Simulation summary

r2SCAN+rVV10 with HSE06 band edges gives the fluorite-type ThO₂(110)–Hf(0001) interface an electron barrier of 1.86 eV.
r2SCAN+rVV10 with HSE06 band edges predicts that Rh(110)/Ca₃BiN(110) (remark: this method failed a lab check: a barrier's change between two metals on one substrate) has an electron barrier of 0.709 eV.
r2SCAN+rVV10 with HSE06 band edges gives NiSb(0001)/cubic ZnS(111)B, lattice match 4 (remark: this method failed a lab check: a barrier's change between two metals on one substrate) an electron barrier of 1.06 eV and a hole barrier of 2.34 eV.
r2SCAN+rVV10 with HSE06 band edges predicts that VH₂(111)/K₂Te(111) (remark: this method failed a lab check: a barrier's change between two metals on one substrate) has an electron barrier of 1.06 eV and a hole barrier of 1.72 eV.
r2SCAN+rVV10 with HSE06 band edges gives Pm-3m TmAu(110) on P42/mnm MgSb2O6(001) (remark: this method failed a lab check: a barrier's change between two metals on one substrate; 4f levels left out) an electron barrier of 0.195 eV and a hole barrier of 3.08 eV.
r2SCAN+rVV10 with HSE06 band edges gives TiB(210)/BAs(110), lattice match 2 (remark: this method failed a lab check: a barrier's change between two metals on one substrate) an electron barrier of 1.13 eV and a hole barrier of 0.626 eV.
r2SCAN+rVV10 with HSE06 band edges gives monolayer SnS on Ga(010) (remark: the sheet didn't stay whole; this method failed a lab check: a barrier's change between two contacts, against spectra) an electron barrier of 0.883 eV and a hole barrier of 1.26 eV.
r2SCAN+rVV10 with HSE06 band edges predicts that I4/mmm TiAl3(101) on P63/mmc LiNbO2(0001) (remark: this method failed a lab check: a barrier's change between two metals on one substrate) has an electron barrier of 2.18 eV and a hole barrier of 0.183 eV.
r2SCAN+rVV10 with HSE06 band edges gives Pnma HfSi(001) on P21/m Y2S3(10-1) (remark: this method failed a lab check: a barrier's change between two metals on one substrate) an electron barrier of 0.349 eV and a hole barrier of 1.99 eV.
r2SCAN+rVV10 with HSE06 band edges predicts that Fm-3m NiSi2(110) on F-43m ZnS(110) (remark: this method failed a lab check: a barrier's change between two metals on one substrate) has an electron barrier of 1.20 eV and a hole barrier of 2.20 eV.
r2SCAN+rVV10 with HSE06 band edges gives the Al₂O₃(011̄2) (corundum type)–Rh(001) interface an electron barrier of 4.47 eV.
r2SCAN+rVV10 with HSE06 band edges gives FeAl₃Si₂(110)/Si₂N₂O(010) (remark: this method failed a lab check: a barrier's change between two metals on one substrate) an electron barrier of 4.04 eV and a hole barrier of 2.61 eV.